First-principles data

With MACE-MPA-0 (machine-learned potential), we obtain for Hf2VN3 (space group P2/m, No. 10) a minimum optical phonon frequency ω_min at the Γ point (imaginary modes negative) of 62.99 cm^-1.

With PBEsol, we obtain for GaAl3P2As2 (space group Pm) a minimum optical phonon frequency ω_min at the Γ point (imaginary modes negative) of 71.93 cm^-1.

With PET-OMat-S (machine-learned potential), we obtain for GeSi2O6 (space group C2, No. 5) a minimum optical phonon frequency ω_min at the Γ point (imaginary modes negative) of 119.4 cm^-1.

Calculations on CoCuNiSn (space group F-43m, No. 216) with PET-OMat-S (machine-learned potential) yield a minimum optical phonon frequency ω_min at the Γ point (imaginary modes negative) of 143.6 cm^-1.

Calculations on NaYAsBr (space group R3m, No. 160) with PET-OMAD-S (machine-learned potential) yield a minimum optical phonon frequency ω_min at the Γ point (imaginary modes negative) of 73.73 cm^-1.

Calculations on LiBiO3 (space group R-3) with PBEsol yield a minimum optical phonon frequency ω_min at the Γ point (imaginary modes negative) of 88.39 cm^-1, a mean electronic dielectric constant ε_∞ of 5.079 and a long-wavelength refractive index n_∞ averaged over polarisation directions of 2.254.

Calculations on LiBeAs (space group P4/nmm) with PET-OMat-S (machine-learned potential) yield a minimum optical phonon frequency ω_min at the Γ point (imaginary modes negative) of 122.3 cm^-1.

Calculations on InGaSb2 (space group P3m1, No. 156) (+1% biaxial strain parallel to (0001)) with PET-OMat-S+D3(BJ) (machine-learned potential) yield a minimum optical phonon frequency ω_min at the Γ point (imaginary modes negative) of 28.88 cm^-1.

With SevenNet-0 (machine-learned potential), we obtain for tetragonal PtS a minimum optical phonon frequency ω_min at the Γ point (imaginary modes negative) of 69.86 cm^-1.

With PBE, we obtain for delta-FeSe a minimum optical phonon frequency ω_min at the Γ point (imaginary modes negative) of 105.0 cm^-1.

With PBE+D3(BJ), we obtain for InGaS2 (space group P-6m2, No. 187) (+1.5% biaxial strain parallel to (0001)) a minimum optical phonon frequency ω_min at the Γ point (imaginary modes negative) of 18.56 cm^-1.

With MACE-MPA-0 (machine-learned potential), we obtain for Li3As (space group P63/mmc) a minimum optical phonon frequency ω_min at the Γ point (imaginary modes negative) of 82.31 cm^-1.

Calculations on Li4Cl3Br (space group Cmmm, No. 65) with PET-OMAD-S (machine-learned potential) yield a minimum optical phonon frequency ω_min at the Γ point (imaginary modes negative) of 89.00 cm^-1.

Calculations on Al2SeS (space group Pmn21, No. 31) with MACE-MPA-0 (machine-learned potential) (remark: doubtful: it relaxed to a cell whose proportions differ from the given one's by over 8%) yield a minimum optical phonon frequency ω_min at the Γ point (imaginary modes negative) of 64.43 cm^-1.

Calculations on Ru2NiAl (space group Fm-3m, No. 225) with SevenNet-l3i5 (machine-learned potential) yield a minimum optical phonon frequency ω_min at the Γ point (imaginary modes negative) of 168.2 cm^-1.

Calculations on Hg2ZnTe3 (space group Imm2) (+1.5% biaxial strain in the (010) plane) with LDA yield a minimum optical phonon frequency ω_min at the Γ point (imaginary modes negative) of 25.19 cm^-1.

With LDA, we obtain for InGaSeTe (space group R3m) (-1% biaxial strain in the (0001) plane) a minimum optical phonon frequency ω_min at the Γ point (imaginary modes negative) of 41.93 cm^-1.

With PBE, we obtain for ZrSi (space group Cmmm, No. 65) a minimum optical phonon frequency ω_min at the Γ point (imaginary modes negative) of 105.6 cm^-1.

Calculations on WO3 (space group Pm-3m, No. 221) ((001) biaxial strain, ε_∥ = +1%, ε_⊥ = 0) with PET-OMAD-S (machine-learned potential) yield a minimum optical phonon frequency ω_min at the Γ point (imaginary modes negative) of -244.5 cm^-1.

Calculations on Li2AuP (space group P63/mmc) (+2.4% biaxial strain in the (0001) plane) with MACE-MPA-0 (machine-learned potential) yield a minimum optical phonon frequency ω_min at the Γ point (imaginary modes negative) of 18.01 cm^-1.

Calculations on VCoSi (space group F-43m, No. 216) with PBEsol yield a minimum optical phonon frequency ω_min at the Γ point (imaginary modes negative) of 308.5 cm^-1.

With MACE-MPA-0 (machine-learned potential), we obtain for Ta2S5 (space group Cmmm) a minimum optical phonon frequency ω_min at the Γ point (imaginary modes negative) of -116.5 cm^-1.

Calculations on InGa3N4 (space group P-4m2, No. 115) (-1.2% biaxial strain parallel to (001)) with GFN1-xTB (tight binding) yield a minimum optical phonon frequency ω_min at the Γ point (imaginary modes negative) of 79.31 cm^-1.

Calculations on WMoS6 (space group P4mm, No. 99) with PET-OMAD-S (machine-learned potential) yield a minimum optical phonon frequency ω_min at the Γ point (imaginary modes negative) of -93.07 cm^-1.

With GFN1-xTB (tight binding), we obtain for WMo3S5Se3 (space group Pm, No. 6) ([010]–[001] shear strain: +4.5%) (remark: doubtful: it relaxed to a cell whose proportions differ from the given one's by over 8%) a minimum optical phonon frequency ω_min at the Γ point (imaginary modes negative) of 18.73 cm^-1.

Calculations on a sheet of MoSSe (+2% biaxial strain in its plane) with GFN1-xTB (tight binding) yield a minimum optical phonon frequency ω_min at the Γ point (imaginary modes negative) of 98.02 cm^-1.

With PET-MAD-S 1.6+D3(BJ) (machine-learned potential), we obtain for ZrTiO4 (space group Cmmm, No. 65) (uniaxial strain ∥ [001]: -1.5%) a minimum optical phonon frequency ω_min at the Γ point (imaginary modes negative) of -160.7 cm^-1.

Calculations on AlOCl (space group Pmmn, No. 59) (ε = +2% along [100], all other strain components zero) with MACE-MPA-0+D3(BJ) (machine-learned potential) yield a minimum optical phonon frequency ω_min at the Γ point (imaginary modes negative) of 110.8 cm^-1.

With SevenNet-0 (machine-learned potential), we obtain for HfZrVO6 (space group P3m1, No. 156) a minimum optical phonon frequency ω_min at the Γ point (imaginary modes negative) of 95.24 cm^-1.

With Tersoff (force field), we obtain for wurtzite GaAs (space group P63mc, No. 186) (+1% biaxial strain parallel to (10-10)) a minimum optical phonon frequency ω_min at the Γ point (imaginary modes negative) of 93.67 cm^-1.

With Tersoff (force field), we obtain for SiGe (space group P21/m) (+2.4% biaxial strain in the (001) plane, other dimensions held) a minimum optical phonon frequency ω_min at the Γ point (imaginary modes negative) of 124.2 cm^-1.

Calculations on ZrNb3Si4 (space group Pm) with PET-OMat-S (machine-learned potential) yield a minimum optical phonon frequency ω_min at the Γ point (imaginary modes negative) of 154.2 cm^-1.